With r²SCAN+rVV10, we obtain for half-Heusler TiPtSn a magnetic moment of 0.00 Bohr magnetons per atom. Calculations on tetragonal Ba1 Co2 P2 (space group I4/mmm) with r²SCAN+rVV10 (remark: the magnetic order is undecided) yield a magnetic moment of 0.20 Bohr magnetons per atom. Calculations on rhombohedral Fe7 W6 (space group R-3m) with r2SCAN yield a magnetic moment of 0.00 Bohr magnetons per atom. With r2SCAN, we obtain for monoclinic Al2 Ga2 Mn3 (space group C2/m) a magnetic moment of 0.00 Bohr magnetons per atom.